Calculated properties

Compound & Symmetry & Case & Theory & Remark & Result & lab value \\
\hline
tetragonal ordered W$_{0.5}$Mo$_{0.5}$Pt & P4/mmm & Au$_{\mathrm{Pt}}$ defect, on 1 of 16 sublattice sites & r2SCAN meta-GGA & - & length of lattice vector a 3.843 Å; unit-cell edge length c 4.138 Å; mean distance between the dopant and its 12 nearest neighbours 2.811 Å; relative variation of the volume per atom 0.415 % & - \\
1T-PtS2 & P-3m1 & - & r2SCAN+rVV10 & - & length of lattice vector a 3.555 Å; unit-cell edge length c 5.121 Å & a = 3.54, c = 5.02 Å (CdI2 type (C6)) \\
tetragonal IrFe$_{3}$ & P4/mmm & Pt$_{\mathrm{Ir}}$ defect, on 1 of 8 sublattice sites & r2SCAN meta-GGA & - & length of lattice vector a 4.177 Å; unit-cell edge length c 2.931 Å; mean distance between the dopant and its 8 nearest neighbours 2.567 Å; relative variation of the volume per atom 0.385 % & - \\
InGa5P3As3 & P3m1 & Zn substituting for In, 1 in 4 & DFT (PBEsol) & - & length of lattice vector a 3.930 Å; unit-cell edge length c 19.64 Å; mean distance between the dopant and its 4 nearest neighbours 2.383 Å; relative variation of the volume per atom -1.386 % & - \\
cubic InPdTi$_{6}$ & Pm$\bar{3}$ & Pt$_{\mathrm{Pd}}$ defect, on 1 of 4 sublattice sites & r2SCAN meta-GGA & - & length of lattice vector a 5.131 Å; mean distance between the dopant and its 12 nearest neighbours 2.833 Å; relative variation of the volume per atom -0.170 % & - \\
RuCoNi2Si8 & Fmmm & Al substituting for Ni, 1 in 4 & r2SCAN meta-GGA & - & length of lattice vector a 7.853 Å; unit-cell parameter b 7.844 Å; unit-cell edge length c 10.70 Å; mean distance between the dopant and its 8 nearest neighbours 2.517 Å; relative variation of the volume per atom 3.430 % & - \\
monoclinic SnPSe$_{3}$ & Pc & Te$_{\mathrm{Se}}$ defect (site 6 of 6), doped with 4.17% tellurium & DFT (PBEsol) & doubtful: the cells may differ in a second way, such as a distortion that only some of them made, so their differences needn't come from the stated change & length of lattice vector a 6.890 Å; unit-cell parameter b 7.622 Å; unit-cell edge length c 11.56 Å; relative variation of the volume per atom 1.169 % & - \\
tetragonal ordered InP$_{0.8}$Sb$_{0.2}$ & I$\bar{4}$m2 & S$_{\mathrm{P}}$ defect (site 2 of 2), doped with 25% sulfur & r2SCAN meta-GGA & - & length of lattice vector a 4.359 Å; unit-cell edge length c 29.72 Å; mean distance between the dopant and its 4 nearest neighbours 2.633 Å; relative variation of the volume per atom 2.805 % & - \\